DFT results

compound & case & functional & remark & ruthenium 3d5/2 electron binding energy below the Fermi level after calibration against a single experimental peak [eV] & Ru 3d5/2 binding energy shift relative to the substrate peak [eV] & Ru 3d5/2 CLS in the initial-state approximation, relative to the substrate peak [eV] & final-state term of ΔE$_B$(Ru 3d5/2) relative to the substrate peak [eV] \\
\hline
ruthenium (0001) bearing a complete H adlayer in the fcc positions & surface Ru atom (bonded to 2 H and 9 Ru, and to Sn of the adsorbate; 0.1 Å above the adsorbate-free surface's top heavy atom) beside reacted Sn(NMe2)4 (split into C6H18N3Sn (on Ru) and C2H7N (with H from the slab, with no bond to the surface)), surface coverage 0.99 nm⁻² & r2SCAN ΔSCF on r2SCAN+rVV10 geometries & its lab check passed, but had no case like this; other products may be lower & 279.79 & -0.20 & -0.22 & 0.02 \\